DFT results

r2SCAN+U shifted to the HSE06 gap gives Ag₃CrF₆ (space group R3̄c) an onset of direct absorption at 1 per μm of 4.32 eV, a calculated onset above band gap of 0.77 eV, an onset of direct absorption at 10 per μm of 5.48 eV, a direct absorption at 589 nm of 0.00 per μm and an efficiency of an ideal solar cell 0.5 μm thick by direct absorption of 0.1 %.